r2SCAN predicts that BaCu2Sn in R-3m has a unscreened plasma energy of free electrons of 4.22 eV, a least unscreened plasma energy over polarisations of 2.52 eV, a lowest plasmon of 10.42 eV, a plasmonic quality −ε1/ε2 at 633 nm of 0.01, a sunlight absorbed by an opaque piece of 48 % and a daylight through a 10 nm film of 39 %. r2SCAN predicts that bcc V has a unscreened plasma energy of free electrons of 8.19 eV, a lowest plasmon of 6.89 eV, a sunlight absorbed by an opaque piece of 37 %, a daylight through a 10 nm film of 19 % and a mean interband ε2 from 800 to 2500 nm of 8.2. Experiment gives V (Im-3m) a plasma energy of 5.29 eV (from infrared Drude fit, optical).